Calculated properties

According to PET-MAD-S 1.6 (machine-learned potential), macedonite (PbTiO3) (+0.8% biaxial strain in the (001) plane) has an energy relative to the unstrained structure of 0.742 meV per atom and a half-trace of the in-plane stress tensor (compression negative) of 1.135 GPa.

According to GGA-PBE, C2SiN4 in Cc, no. 9 (+1.5% shear strain between [010] and [001]) has an energy relative to the unstrained structure of 0.702 meV per atom and a stress in shear of 1.982 GPa.

At the rev-vdW-DF2 level, ordered HfS0.5Se1.5 in P3m1, no. 156 (-2% biaxial strain in the (0001) plane) shows an energy relative to the unstrained structure of 9.462 meV per atom and a half-trace of the in-plane stress tensor (compression negative) of -3.212 GPa.

At the GGA-PBEsol level, marcasite-type RuP2 (+3% uniaxial strain along [100]) shows an energy relative to the unstrained structure of 12.61 meV per atom and a uniaxial tensile stress (negative in compression) of 9.665 GPa.

According to PET-OMat-S (machine-learned potential), SbFeO3 in R3c, no. 161 (+0.75% shear strain between [11-20] and [0001]) has an energy relative to the unstrained structure of 0.048 meV per atom and a stress in shear of 0.120 GPa.

At the MACE-MPA-0 (machine-learned potential) level, In3AuSn in Cm, no. 8 (-2% uniaxial strain along [010]) (remark: doubtful: it relaxed to a cell whose proportions differ from the given one's by over 8%) shows an energy relative to the unstrained structure of 0.320 meV per atom and a uniaxial tensile stress (negative in compression) of -0.184 GPa.

According to PET-MAD-S 1.6 (machine-learned potential), GeSi2O6 in C2 (+3% shear strain between [100] and [010]) has an energy relative to the unstrained structure of 1.117 meV per atom and a stress in shear of 0.886 GPa.

At the GGA-PBEsol level, Ag2PbGeTe4 in Ama2, no. 40 (-2.4% biaxial strain in the (001) plane) shows an energy relative to the unstrained structure of 4.914 meV per atom and a half-trace of the in-plane stress tensor (compression negative) of -1.032 GPa.

At the GGA-PBE level, ordered GeZr0.5Ti0.5O4 in P2, no. 3 (-0.75% biaxial strain in the (001) plane) shows an energy relative to the unstrained structure of 1.041 meV per atom and a half-trace of the in-plane stress tensor (compression negative) of -1.682 GPa.

According to DFT-LDA, ordered Ga0.5Al0.5P0.5As0.5 in Pmm2, no. 25 (-0.5% biaxial strain in the (001) plane) has an energy relative to the unstrained structure of 0.418 meV per atom and a half-trace of the in-plane stress tensor (compression negative) of -0.639 GPa.

According to MACE-MPA-0 (machine-learned potential), VWN2 in Imm2, no. 44 (+1.6% uniaxial strain along [001]) has an energy relative to the unstrained structure of 3.120 meV per atom and a uniaxial tensile stress (negative in compression) of 6.551 GPa.

At the GGA-PBEsol level, Ta2O5 in Pmm2, no. 25 (+3% biaxial strain in the (001) plane, other dimensions held) shows an energy relative to the unstrained structure of 30.66 meV per atom and a half-trace of the in-plane stress tensor (compression negative) of 13.13 GPa.

At the GGA-PBEsol level, 8H-SiC (+2% biaxial strain in the (0001) plane) shows an energy relative to the unstrained structure of 14.60 meV per atom and a half-trace of the in-plane stress tensor (compression negative) of 10.94 GPa.

According to MACE-MPA-0 (machine-learned potential), orthorhombic SrSnO3 in Pnma (-1% uniaxial strain along [010]) has an energy relative to the unstrained structure of 0.844 meV per atom and a uniaxial tensile stress (negative in compression) of -1.995 GPa.

At the MACE-MPA-0 (machine-learned potential) level, MoSi3C4 in Cm, no. 8 (-2% uniaxial strain along [001]) shows an energy relative to the unstrained structure of 3.699 meV per atom and a uniaxial tensile stress (negative in compression) of -5.319 GPa.

At the rigid-ion Morse (force field) level, ordered Mg0.25Zn0.75O in Amm2, no. 38 (-2% uniaxial strain along [100]) shows an energy relative to the unstrained structure of 1.540 meV per atom and a uniaxial tensile stress (negative in compression) of -2.017 GPa.

At the PET-OMat-S (machine-learned potential) level, In3Ga3WO12 in R3, no. 146 (+2% biaxial strain in the (0001) plane, other dimensions held) shows an energy relative to the unstrained structure of 7.460 meV per atom and a half-trace of the in-plane stress tensor (compression negative) of 4.721 GPa.

At the SevenNet-l3i5+D3(BJ) (machine-learned potential) level, ordered Ta0.5Nb0.5VO5 in Amm2, no. 38 (+1% biaxial strain in the (001) plane) shows an energy relative to the unstrained structure of 1.549 meV per atom and a half-trace of the in-plane stress tensor (compression negative) of 1.544 GPa.

At the CHGNet 0.3.0 (machine-learned potential) level, a sheet of NiO (+0.75% biaxial strain in its plane) shows an energy relative to the unstrained structure of 0.884 meV per atom and a mean normal membrane stress (tension positive) of 0.322 N/m.

According to PET-MAD-S 1.6 (machine-learned potential), In3PSb2 in I-4m2, no. 119 (+1.5% biaxial strain in the (001) plane, other dimensions held) has an energy relative to the unstrained structure of 4.664 meV per atom and a half-trace of the in-plane stress tensor (compression negative) of 1.527 GPa.

According to rev-vdW-DF2, Ga3N2Sb in P3m1 (+0.75% biaxial strain in the (0001) plane) has an energy relative to the unstrained structure of 1.354 meV per atom and a half-trace of the in-plane stress tensor (compression negative) of 1.854 GPa.

At the PET-OMat-S (machine-learned potential) level, Mg2CdZnO4 in P3m1 (+1.2% biaxial strain in the (11-20) plane) shows an energy relative to the unstrained structure of 1.889 meV per atom and a half-trace of the in-plane stress tensor (compression negative) of 1.925 GPa.

At the PET-MAD-S 1.6 (machine-learned potential) level, Ga6P5As in P3m1 (+6.75% shear strain between [0001] and [1-100]) shows an energy relative to the unstrained structure of 12.06 meV per atom and a stress in shear of 2.772 GPa.

According to GGA-PBEsol, ordered W0.5Mo0.5 in Cmmm, no. 65 (+1.6% biaxial strain in the (100) plane) (remark: doubtful) has an energy relative to the unstrained structure of 13.15 meV per atom.

According to GGA-PBEsol, Li4NH in I41/a, no. 88 (-1% biaxial strain in the (100) plane) has an energy relative to the unstrained structure of 0.047 meV per atom and a half-trace of the in-plane stress tensor (compression negative) of -0.352 GPa.

According to PET-OMat-S (machine-learned potential), HfN in P63/mmc, no. 194 (-0.5% biaxial strain in the (0001) plane) has an energy relative to the unstrained structure of 1.005 meV per atom and a half-trace of the in-plane stress tensor (compression negative) of -2.775 GPa.

According to EAM (force field), FePtNi6 in Pmm2 (+1% biaxial strain in the (001) plane) has an energy relative to the unstrained structure of 1.877 meV per atom and a half-trace of the in-plane stress tensor (compression negative) of 2.645 GPa.

According to GGA-PBEsol, VMoO5 in P4/n, no. 85 (+3.6% shear strain between [001] and [110]) (remark: doubtful) has an energy relative to the unstrained structure of 0.904 meV per atom and a stress in shear of 0.587 GPa.

According to DFT-LDA, ordered Sc0.5In0.5N in R-3m, no. 166 (-1.5% uniaxial strain along [0001]) has an energy relative to the unstrained structure of 2.696 meV per atom and a uniaxial tensile stress (negative in compression) of -4.908 GPa.

According to GGA-PBE, a freestanding sheet of TiSn2Se6 (+1.5% uniaxial strain along a shortest lattice vector) has an energy relative to the unstrained structure of 0.262 meV per atom and a uniaxial stress as force per unit width (positive for tension) of 0.061 N/m.

According to MACE-MPA-0 (machine-learned potential), ordered Sn0.5Si1.5GeC in Pmm2, no. 25 (+2% biaxial strain in the (001) plane) (remark: doubtful: it relaxed to a cell whose proportions differ from the given one's by over 8%) has an energy relative to the unstrained structure of 4.224 meV per atom and a half-trace of the in-plane stress tensor (compression negative) of 2.013 GPa.

At the GGA-PBEsol level, Ba2LaTaO6 in R-3, no. 148 (+3% biaxial strain in the (0001) plane) shows an energy relative to the unstrained structure of 19.95 meV per atom and a half-trace of the in-plane stress tensor (compression negative) of 6.699 GPa.